LaPt4In (F-43m), r2SCAN structure; r²SCAN + Boltzmann transport with a constant mean free path (remark: this method missed its lab check; the mean Hall coefficient's sign depends on the scattering that is assumed; the bands' parts of the mean Hall coefficient nearly cancel, so unequal scattering could change even its sign); ordinary weak-field Hall coefficient at 295 K (negative if electron-like): -0.762 ×10⁻¹⁰ m³/C
m-Hf0.5Zr0.5O2 (-111) slab in vacuum (P21/c, 6 cation layers), Hf and Zr in alternate planes, bare, doped with 1 Ti for Hf per 44 Å² cell, dopants in the middle layers; r²SCAN+rVV10 (remark: not checked against measurements); mean effective coordination number of Ti: 5.4; mean bond length of Ti: 1.997 Å; mean Bader charge of Ti: 2.33 e; mean change in the bond vectors far from the dopants: 0.01 Å
dimerized Si(100)-(2×1) surface saturated with one H atom per dimer atom, pyridine adsorbed, supercell area of 1.18 nm²; optB88-vdW//r²SCAN+rVV10 (remark: not checked against measurements); molecular adsorption energy (negative if bound): -0.36 eV
low-density a-InGaZnO4 (ρ = 4.75 g/cm³), O atom (bonded to 1 In, 2 Ga and 1 Zn; to 1 In and 2 Ga without the defect; 3.90 Å from the defect) at an O vacancy (charge +2; the missing O was bonded to 2 In and 1 Zn; nearest metals In at 2.2 Å, Zn at 2.3 Å, In at 2.4 Å, Ga at 3.2 Å and In at 3.5 Å); r2SCAN (remark: such values missed their lab check; a learned potential made the glass; includes a lasting rearrangement of the glass); quadrupole coupling C_Q of ¹⁷O: 4.70 MHz; field-gradient asymmetry η: 0.34
monoclinic hafnium dioxide, vacancy–Ti complex (VO–TiHf), charge -2, spin 1, on the O site with 4 Hf at a mean 2.20 Å, about C1 symmetry, nucleus: O with 2 Hf at 1.98 to 2.04 Å and 1 Ti at 2.17 Å, 2.17 Å from the atom with the most spin; PBEsol on HSE06 geometries; isotropic ¹⁷O hyperfine coupling a: 2.86 MHz; axial ¹⁷O hyperfine coupling b (A∥ = a + 2b): -0.70 MHz; net spin on the atom (in its Voronoi cell): 0.034 electrons
gaseous Hf(NCO)4⁺, doublet, cation of: tetrakis(isocyanato)hafnium; ωB97X-D3(BJ); shortest Hf-N distance (center to ligand): 1.981 Å; longest Hf-N distance (center to ligand): 2.081 Å; smallest N-Hf-N angle: 75 degrees; largest N-Hf-N angle: 116 degrees
an isolated pair of neutral Ga and Xe atoms, lowest electronic state found, spin-unrestricted; scalar-relativistic Hartree-Fock (remark: unlike r2SCAN's); net number of unpaired spins (0.4 Å apart): 3; net number of unpaired spins (0.7 Å apart): 1
extra Ca atom in organosilicate glass (SiCOH) with one methyl group to each Si, charge state q = +1, electron chemical potential at midgap, average over the cells' most stable sites; r2SCAN (remark: not checked against measurements; the glass is a bond-switching model); solution energy (against bulk Ca): 0.05 eV; solution energy (against a free Ca atom): -2.05 eV
F on O's site in amorphous In-Ga oxide (In:Ga = 3:1), at an O site originally bonded to Ga at 1.91 Å, In at 2.20 Å, In at 2.21 Å, In at 2.33 Å, Fermi level at the conduction band minimum, against ½F2 and ½O2; r2SCAN (remark: a learned potential made the glass; not checked against measurements; one site in one model; in a larger cell the conduction band may take its electrons); formation energy (charge -1): 0.93 eV
gaseous NbCl5(OH2), name: aquapentachloroniobium; PBE0-D3(BJ)//ωB97X-D3(BJ) (remark: not checked against measurements); vertical ionization energy: 10.28 eV; adiabatic ionization energy: 9.59 eV; vertical electron affinity: 2.59 eV; adiabatic electron affinity: 3.02 eV; anion vertical detachment energy: 3.32 eV
amorphous InGaZnO_x (In/Ga/Zn molar ratio 2/1/3), O atom (bonded to 2 In and 2 Zn; to 3 In and 2 Zn without the defect; 3.16 Å from the defect) at an O vacancy holding one H (charge -1; as H on metal; the missing O was bonded to 1 In and 2 Zn; nearest metals Zn at 1.9 Å, Zn at 2.2 Å, In at 2.4 Å, In at 2.8 Å and Zn at 3.1 Å); LAK on r²SCAN geometries (remark: such values missed their lab check; a learned potential made the glass; it may ionize in a larger cell; metals trap two of the electrons, and in HSE06 such forms are almost never as stable as charge +1; the sign means little, as η is near 1); quadrupole coupling C_Q of ¹⁷O: 1.65 MHz
interstitial H near the interface of pseudomorphic Ge on Si(001), 2.7 Å into the Si from interface 1, bonded to 1 Ge + 1 Si at charge +1, bonded to 1 Si at charge -1, Fermi level at the VBM of Ge, against H2 molecules; r2SCAN (remark: one site in one model; not checked against measurements); formation energy (charge 0): 1.72 eV; formation energy (charge -1): 1.11 eV
elementary step cyclo[C(CHCH2)CHCHCHCHCH]* + O* -> cyclo[C(CHCH)CHCHCHCHCH]* + OH* on the Ru(10-11) surface; rev-vdW-DF2 (remark: not checked against measurements); reaction energy (each species adsorbed separately): 0.38 eV
bixbyite indium sesquioxide, Zr on the In site (ZrIn), In position of site symmetry C2, defect charge +1; HSE06; distance from Zr to O (the 2 nearest O): 2.07 Å; stretching force constant between Zr and O (the 2 nearest O): 6.8 eV/Å²; distance from Zr to O (the 3rd to 4th nearest O): 2.10 Å; stretching force constant between Zr and O (the 3rd to 4th nearest O): 6.1 eV/Å²; distance from Zr to O (the 5th to 6th nearest O): 2.19 Å; stretching force constant between Zr and O (the 5th to 6th nearest O): 3.2 eV/Å²
chlorinated rutile TiO2(110), with 2.6 terminal Cl and 2.6 bridging Cl per nm²; r²SCAN ΔSCF on r²SCAN+rVV10 geometries (remark: its lab check passed, but had no case like this); core-level O 1s binding energy (interior line, about 6 Å deep, from the vacuum level, calibrated to one measured line): 536.58 eV
Hf(NEt2)4 adsorbed on bare TiN(100), intact molecule, surface coverage 0.56 nm^-2; r²SCAN+rVV10; shortest bond from adsorbate Hf to surface N: 2.57 Å; shortest bond from adsorbate N to surface Ti: 2.48 Å; largest change in Hf-N bond length on adsorption: 0.145 Å; largest change in C-N bond length on adsorption: 0.038 Å; largest change in C-H bond length on adsorption: 0.014 Å
Ca1 P2 Pd2 (I4/mmm), (111)-oriented single crystal, current in the (111) plane at 90° to [1-10], completely diffuse boundary scattering at the surfaces; r²SCAN + a Boltzmann size-effect model (remark: not checked against measurements; its bulk resistivity comes from a calculation that missed its lab check); square-wire resistivity at 295 K (5 nm wide): 29.0 μΩ cm; square-wire resistivity at 295 K (10 nm wide): 20.8 μΩ cm; square-wire resistivity at 295 K (20 nm wide): 16.8 μΩ cm
adsorbed CO on Si-terminated Mo5Si3(110); rev-vdW-DF2; zero-point energy change on adsorption: 0.07 eV; net Bader charge on the adsorbate: -0.42 e; work function change on adsorption (one adsorbate per 1.01 nm²): 0.17 eV; highest harmonic wavenumber of the adsorbate: 1894 cm-1
wurtzite AlN (P63mc), interstitial H, charge +1; r2SCAN; Bader charge of N (one atom 1.0 Å from the defect's centre): -1.95 e; Bader charge of Al (one atom 2.0 Å from the defect's centre): 2.38 e; Bader charge of Al (mean over 3 atoms 2.3 Å from the defect's centre): 2.40 e; Bader charge of N (one atom 2.5 Å from the defect's centre): -2.38 e; Bader charge of N (mean over 2 atoms 2.6 Å from the defect's centre): -2.38 e; Bader charge of N (mean over 6 atoms 3.2 Å from the defect's centre): -2.40 e
monoclinic (P21/c) Hf0.5Zr0.5O2, clamped to the polar phase's (101) plane at +3% biaxial strain, in its own lowest orientation, one quasi-random Hf16Zr16O64 cell; r²SCAN+rVV10; density: 8.342 g/cm³; effective polar phonon frequency: 354 cm-1
α-quartz silicon dioxide, Pd on the Si site (PdSi), net magnetization 1 μB (q = +1), 2 μB (q = 0); HISS (remark: the spin is unsure; a lower state was found; this method missed its lab check); transition level above valence band (+1/0): 1.16 eV; transition level below conduction band (+1/0): 7.82 eV
SiH2Cl2 adsorbate on a hydroxylated monoclinic ZrO2(-111) surface with a bridging OH coverage of 4.5 per nm², intact molecule, surface coverage 0.75 nm^-2; HSE06-D3//r²SCAN+rVV10 (remark: not checked against measurements; at best metastable, as a reacted form is lower in r2SCAN+rVV10; a bond of the surface opens); adsorption energy (negative if bound): -2.18 eV
5-layer stack of MoS2 in AbA BaB CbC BcB CbC stacking, stacking order: bottom → top, anions: uppercase; HSE06 on r²SCAN+rVV10 geometries (remark: not checked against measurements); theoretical band gap: 1.52 eV
isolated neutral Ti–Os diatomic system, lowest state identified, spin-unrestricted SCF; scalar-relativistic Hartree-Fock (remark: unlike r2SCAN's); net number of unpaired spins (0.3 Å apart): 2; net number of unpaired spins (0.35 Å apart): 2
Al1 Cu1 (C2/m), Co on the Cu site (CoCu), Cu(4i) site with dNN = 2.38 Å (to Al), cell angle β = 125°; r²SCAN + defect scattering theory (remark: not checked against measurements); residual resistivity in the dilute limit (averaged over directions): 4.86 μΩ cm per at.%; residual resistivity in the dilute limit (along a): 5.59 μΩ cm per at.%; residual resistivity in the dilute limit (along b): 4.00 μΩ cm per at.%; residual resistivity in the dilute limit (along c): 4.42 μΩ cm per at.%
gas-phase dissociative ionization e⁻ + AlBr3(PMe3) → AlBr2(PMe3)⁺ + Br + 2 e⁻; ωB97M-V//ωB97X-D3(BJ) (remark: not checked against measurements); thermochemical threshold energy at 0 K: 10.10 eV
zinc and vanadium co-doped zinc blende AlN, 16.7 at.% Zn and 8.33 at.% V on the cation sublattice, zero stress, one Al36Zn8V4N48 special quasirandom structure (SQS); r²SCAN+rVV10 (remark: the same calculation in HSE06 missed its lab check; a structure has almost no gap, so the k-mesh may be too coarse); theoretical band gap (counting any defect levels): 0.08 eV
wurtzite GaN with Be on 12.5% of the cation sites and compensating vacancies on 4.17% of the N sites, stress-free, one quasi-random Ga42Be6N46 cell; PBEsol (remark: the same calculation in r2SCAN+rVV10 missed its lab check); optical permittivity perpendicular to c: 5.79; optical permittivity along c: 5.94
SrF2(111), reaction Sr* + 2 F* + Al(CH3)3(g) → Sr vacancy + SrF(CH3)(g) + AlF(CH3)2(g) at a top Sr atom (originally bonded to 7 F), 1.29 nm² cell; HSE06-D3(BJ)//r²SCAN+rVV10 (remark: r2SCAN+rVV10 missed its lab check on which materials etch); overall reaction energy per atom removed: 7.28 eV
clean Mo(110), F atom (bonded to Mo; one of 2 alike) of intact adsorbed MoF6, coverage = 0.89/nm2; r²SCAN ΔSCF on r²SCAN+rVV10 geometries (remark: not checked against measurements; at best metastable, as a reacted form is lower; a charge-transfer final state, so the main line may lie higher); core-level F 1s binding-energy shift (relative to F bonded to Mo in gaseous MoF6, after adding the adsorbate-free surface's work function): -4.63 eV; final-state (screening) part of the F 1s shift (relative to F bonded to Mo in gaseous MoF6, after adding the adsorbate-free surface's work function): -2.36 eV
a 4-layer stack of WSe2 in AbA CaC AbA BcB stacking, sites lettered from the bottom, anions in capitals; r²SCAN+rVV10 (remark: not checked against measurements); mean electrostatic potential at layer 2's atoms minus layer 1's (from the bottom): 53.1 mV; electron transfer upward from layer 1 to layer 2: -1.49 ×10¹² cm⁻²; mean electrostatic potential at layer 3's atoms minus layer 2's (from the bottom): -47.1 mV; electron transfer upward from layer 2 to layer 3: 1.45 ×10¹² cm⁻²; mean electrostatic potential at layer 4's atoms minus layer 3's (from the bottom): -54.0 mV; electron transfer upward from layer 3 to layer 4: 1.47 ×10¹² cm⁻²
layered hexagonal AlN alloyed with Mg and Mo (12.5% and 4.17% of the cation sublattice, respectively), flat layers imposed, zero stress, one Al40Mg6Mo2N48 special quasirandom structure (SQS); LDA (remark: the same calculation in HSE06 missed its lab check); theoretical band gap (counting any defect levels): 0.47 eV